Computed values

When TiCoGeH (P4/nmm, #129) is calculated with r2SCAN, the G is 87 GPa and the Young's modulus of elasticity is 223 GPa.
We ran r2SCAN on half-Heusler yttrium platinum antimonide and found that its G is 53 GPa and its Young's modulus of elasticity is 136 GPa.
When Y2CuGa (Amm2) is calculated with r2SCAN, the G is 32 GPa and the Young's modulus of elasticity is 82 GPa.
We ran r2SCAN+rVV10 on NaMn3O6 (Cmcm) and found that its G is 40 GPa and its Young's modulus of elasticity is 101 GPa.
We ran r2SCAN on Lu2MgS4 thiospinel and found that its G is 29 GPa and its Young's modulus of elasticity is 76 GPa.
When Ba2HfMoO6 (P4/mmm) is calculated with r2SCAN+U, the G is 101 GPa and the Young's modulus of elasticity is 254 GPa.
We ran r2SCAN on YbAuSb (F-43m, #216) and found that its G is 26 GPa and its Young's modulus of elasticity is 69 GPa.
When Cs2NaYBr6 double perovskite is calculated with PBE, the G is 7.8 GPa and the Young's modulus of elasticity is 20 GPa.